Ba3HfTi2O9 [Cmmm] by optB86b-vdW => computed Eg (direct) 2.218 eV